{"formula": "C8H8N2O2S4Zn", "sg": "P-1, no. 2", "xc": "r²SCAN+rVV10", "H–C nearest-neighbor distance [Å]": 1.08, "N–O nearest-neighbor distance [Å]": 1.33, "C–C nearest-neighbor distance [Å]": 1.35, "N–C nearest-neighbor distance [Å]": 1.35, "C–S nearest-neighbor distance [Å]": 1.70, "Zn–O nearest-neighbor distance [Å]": 2.00}
{"formula": "Ti8CO3", "sg": "C2/m", "xc": "DFT-r2SCAN", "Ti–C nearest-neighbor distance [Å]": 2.10, "Ti–O nearest-neighbor distance [Å]": 2.12}
{"formula": "PaPo2", "sg": "Immm, no. 71", "xc": "r²SCAN+rVV10", "Pa–Po nearest-neighbor distance [Å]": 3.20, "Po–Po nearest-neighbor distance [Å]": 3.22}
{"formula": "C26H20N2O2S4", "sg": "P-1, no. 2", "xc": "r²SCAN+rVV10", "C–H nearest-neighbor distance [Å]": 1.08, "C–O nearest-neighbor distance [Å]": 1.22, "C–C nearest-neighbor distance [Å]": 1.35, "C–N nearest-neighbor distance [Å]": 1.36, "C–S nearest-neighbor distance [Å]": 1.64}
{"formula": "BaWN3", "sg": "C2, no. 5", "xc": "DFT-r2SCAN", "N–N nearest-neighbor distance [Å]": 1.33, "W–N nearest-neighbor distance [Å]": 1.77, "Ba–N nearest-neighbor distance [Å]": 2.72}
{"formula": "CuGa4", "sg": "Cmmm", "xc": "DFT-r2SCAN", "Cu–Ga nearest-neighbor distance [Å]": 2.54}
{"formula": "Ti2RhSi2", "sg": "P4/mbm, no. 127", "xc": "DFT-r2SCAN", "Rh–Si nearest-neighbor distance [Å]": 2.37, "Ti–Si nearest-neighbor distance [Å]": 2.59}
{"formula": "Cr3MnPt12", "sg": "P4/mmm, no. 123", "xc": "DFT-r2SCAN", "Cr–Pt nearest-neighbor distance [Å]": 2.75, "Pt–Pt nearest-neighbor distance [Å]": 2.75, "Mn–Pt nearest-neighbor distance [Å]": 2.76}
{"formula": "La2Pt4GeP3", "sg": "P-4m2, no. 115", "xc": "DFT-r2SCAN", "Pt–P nearest-neighbor distance [Å]": 2.40, "Pt–Ge nearest-neighbor distance [Å]": 2.48, "La–Pt nearest-neighbor distance [Å]": 3.25}
{"formula": "Ba2Sr3Ca5", "sg": "C2/c, no. 15", "xc": "DFT-r2SCAN", "Ca–Ca nearest-neighbor distance [Å]": 3.81, "Sr–Ca nearest-neighbor distance [Å]": 3.94, "Ba–Ca nearest-neighbor distance [Å]": 3.96}
{"formula": "Ta5Ru6Sb", "sg": "Immm, no. 71", "xc": "DFT-r2SCAN", "Ru–Sb nearest-neighbor distance [Å]": 2.66, "Ta–Ru nearest-neighbor distance [Å]": 2.66}
{"formula": "Mg5Ga5Al2", "sg": "C2/m", "xc": "DFT-r2SCAN", "Ga–Al nearest-neighbor distance [Å]": 2.59, "Ga–Ga nearest-neighbor distance [Å]": 2.77, "Mg–Ga nearest-neighbor distance [Å]": 2.85, "Mg–Al nearest-neighbor distance [Å]": 2.93}